1. β-Si3N4(0001) with 6.0 OH and 6.0 NH per nm², reaction O-H* + Hf(NMe2)4 → O-Hf(NMe2)3* + HNMe2 (Hf(NMe2)4 = tetrakis(dimethylamido)hafnium) at a full inhibitor layer of bis(dimethylamino)dimethylsilane (bound by SiMe2(NMe2)2 + H* → SiC4H12N* + C2H7N; 2.0 per nm²), less one molecule per cell,, 1.50 nm² cell: HSE06-D3(BJ)//r2SCAN+rVV10 (remark: not checked against measurements; the slab has a lower form) reaction energy (from the separated reactants to the adsorbed products) -1.75 eV
2. a-InGaZnO4 (low density, 5.53 g/cc), Zn atom (bonded to 4 O; 3.54 Å from the defect) at an O vacancy holding two H (charge +2; as one H on metal and a hydroxyl; the missing O was bonded to 4 In; nearest metals In at 2.3 Å, In at 2.3 Å, In at 2.3 Å, In at 2.6 Å and Ga at 3.6 Å): r²SCAN (remark: such values missed their lab check; a learned potential made the glass) quadrupole coupling C_Q of ⁶⁷Zn 25.6 MHz, field-gradient asymmetry η 0.14
3. amorphous 2:1:1 indium-gallium-zinc oxide, O atom (bonded to 3 In and 1 Zn; to 2 In and 1 Zn without the defect; 3.15 Å from the defect) at interstitial H (charge -1; as H on metal; nearest metals In at 1.7 Å, In at 2.1 Å, Zn at 2.5 Å, In at 3.2 Å and In at 3.4 Å): r²SCAN (remark: not checked against measurements; a learned potential made the glass; usually not the lowest form at this charge; includes a lasting rearrangement of the glass; without the cell's charged background, about 0.2 eV higher per unit of positive charge; with the core hole its sign may differ) initial-state O 1s binding-energy shift (relative to its element's mean in the defect-free film) -0.04 eV, initial-state O 1s binding-energy shift (relative to the same atom without the defect) 0.24 eV
4. cubic Al in Fm-3m, Ti_Al–F_Al pair (with F off-center), separated by 4.34 Å, their lattice sites by 4.88 Å, 1 host atom adjacent to both, 3 Al around F, 108-site supercell: r²SCAN shortest F-Al distance 1.92 Å, displacement of F off the lattice site 1.54 Å
5. Si–F bond-breaking reaction in the aqueous acid hydrolysis of Si(OH)2F-F by H3O⁺, 3 additional explicit water molecules, 1 M etchant, associative mechanism: PBE0-D3(BJ)/SMD//B3LYP-D4 (remark: this method missed its lab check; probably too high, as the hydronium must stay beside the bond) Gibbs energy barrier at 25 °C (largest rise from the reactants or any minimum reached first) 88.8 kJ/mol, log10 of the Eyring rate per bond in s⁻¹ (25 °C, 1 mol/L of etchant) -2.8
6. pristine Cu(111) slab, band of the bend of CH bonded to two C (mixed with the C-C stretch of CH bonded to two C; bend of CH bonded to two C and Cu; the 4th highest in wavenumber of 8 such; one mode per cell) at the reacting site after the step aniline → NHPh* + H* (aniline dissociates at a bond to H), supercell cross-section 0.9 nm²: r2SCAN+rVV10 (remark: such values missed their lab check in r2SCAN+rVV10; the product may have lower forms) harmonic wavenumber 1075 cm-1
7. gas-phase ligand exchange Pt(acac)2 + BH3 → PtH(acac) + BH2OC(CH3)(CHC(CH3)(O)), acac: acetylacetonate: PBE0-D3(BJ)//ωB97X-D3(BJ) (remark: not checked against measurements) reaction enthalpy at 298 K -19.6 kJ/mol
8. splitting of chemisorbed or physisorbed Al(CH3)Cl2 into AlCl2* + CH3* on aluminum-terminated θ-CuAl2(001): r2SCAN+rVV10//rev-vdW-DF2 (remark: this method puts whole depositions too far uphill) reaction energy (each species adsorbed separately) 0.20 eV
9. amorphous SiO2 surface bearing 4.1 OH groups per nm², reaction O-H* + MoO2Cl2 → O-MoO2Cl* + HCl at a full inhibitor layer of (diethylamino)trimethylsilane (bound by SiMe3(NEt2) + H* → SiC3H9* + C4H11N; 2.8 per nm²), less one molecule per cell,, 1.45 nm² periodic slab, gas held at 10 Pa: transition-state theory on r2SCAN+rVV10 (remark: not checked against measurements; one patch of a glass that a learned potential made; the slab has a lower form; with estimated vibrations) log10 of the net rate per site in s⁻¹, ignoring competing reactions (250 °C) -2.1, log10 of the net rate per site in s⁻¹, ignoring competing reactions (400 °C) -1.7, log10 of the net rate per site in s⁻¹, ignoring competing reactions (550 °C) -1.4
10. Si(100)-(2×1), with one H on each dimer atom, Cl atom (bonded to Si of the surface; one of 2 alike) of reacted Cl2 (split into 2 × Cl (on Si)), coverage 0.85 per nm²: PBEsol ΔSCF on r2SCAN+rVV10 geometries (remark: not checked against measurements; other products may be lower) core-level Cl 2p3/2 binding-energy shift (relative to Cl bonded to Cl in gaseous Cl2) -4.05 eV
11. gas-phase dissociative ionization e⁻ + BMe2(PH3) → BMe(PH3)⁺ (rearranged) + CH3 + 2 e⁻: PBE0-D3(BJ)//ωB97X-D3(BJ) (remark: not checked against measurements; a structure keeps a stray imaginary mode) thermochemical threshold energy at 0 K 9.74 eV
12. AlN, H(i)–Zn(Al) pair, charge 0, C3v symmetry, local vibrational mode: the only one, mainly a stretch of N-H: r²SCAN isotope shift of the harmonic wavenumber (D in place of the defect's H) -954.8 cm-1, harmonic H/D wavenumber ratio (D in place of the defect's H) 1.376, isotope shift of the harmonic wavenumber (¹⁵N in place of ¹⁴N at an N 1.01 Å from the defect's H) -6.2 cm-1
13. monoclinic HfO2 in P21/c, interstitial O next to interstitial O, charge +1, spin 1/2, about C1 symmetry, nucleus: O with 1 O at 1.37 Å and 3 Hf at 2.18 to 2.35 Å, 1.37 Å from the atom with the most spin: HSE06 net p spin on the atom (in its PAW sphere) 0.106 electrons
14. aqueous conversion of [Si(C2H2O3)(OH)2(H2O)] (trigonal bipyramidal, singlet, ligand bound by 1 alcohol O and 1 carboxyl O) to [Si(C2H3O3)(OH)3] (tetrahedral, singlet, ligand bound by 1 alcohol O, protonated at carboxyl O), balanced by liquid water; ligand, in any protonation state: glycolate: LC-ωPBE-D3(BJ)/SMD//B3LYP-D4 with no outer waters (remark: not checked against measurements) standard Gibbs energy change at 25 °C -11.4 kJ/mol
15. the gas-phase dissociative electron attachment e⁻ + AlH2F → AlH2 + F⁻: ωB97M-V//ωB97X-D3(BJ) (remark: not checked against measurements) thermochemical threshold energy at 0 K 3.49 eV
16. pristine ruthenium (0001) substrate, Cl atom (in Cl3W; bonded to W, and to Ru of the surface) of the adsorbed product of the step WCl4* → WCl3* + Cl* (earlier: WCl5 dissociates at its bond to Cl), surface coverage 0.99 nm⁻²: RPBE ΔSCF on r2SCAN+rVV10 geometries (remark: not checked against measurements; the product may have lower forms) core-level Cl 2p3/2 binding-energy shift (relative to Cl bonded to H in gaseous HCl, after adding the adsorbate-free surface's work function) -3.52 eV